Calculated properties

HSE06+D3(BJ) run on TlGaSSe (space group R3m) finished: cell volume per atom = 24.5 Å^3/atom
MACE-MPA-0 (machine-learned potential) run on Nb₃Mo₃PtAl (space group R3) finished: cell volume per atom = 16.6 Å^3/atom
rigid-ion Morse (force field) run on Mg2Si2GeO8 (space group C2) finished: cell volume per atom = 9.9 Å^3/atom
PET-OMat-S (machine-learned potential) run on KF₂ (space group R3̄m) finished: cell volume per atom = 21.9 Å^3/atom
SevenNet-0 (machine-learned potential) run on Sr2MnO3 (space group Immm), -0.5% uniaxial strain along [010] finished: cell volume per atom = 15.7 Å^3/atom
GFN1-xTB (tight binding) run on ZrTi₂Se₆ (space group R3̄), +4.5% (0001) biaxial strain (remark: doubtful: it relaxed to a cell whose proportions differ from the given one's by over 8%) finished: cell volume per atom = 21.9 Å^3/atom
MACE-MPA-0 (machine-learned potential) run on MoSi2C3 (space group P63mc) finished: cell volume per atom = 11.2 Å^3/atom
DFT-PBEsol run on LaYMn₂Co₂P₄ (space group C222) finished: cell volume per atom = 14.4 Å^3/atom
optB86b-vdW run on Na₂MgSnSe₄ (space group I4̄), P = 1 GPa (remark: doubtful: it relaxed to a cell whose proportions differ from the given one's by over 8%) finished: cell volume per atom = 27.2 Å^3/atom
hybrid DFT (HSE06) run on Ca₂Pd₃Au (space group R3̄m) finished: cell volume per atom = 19.7 Å^3/atom
DFT (r2SCAN) run on LaIr₂P₂ (space group I4/mmm), P = 6 GPa finished: cell volume per atom = 17.4 Å^3/atom
hybrid DFT (HSE06) run on Sc₃InAlN₅ (space group Imm2) finished: cell volume per atom = 11.0 Å^3/atom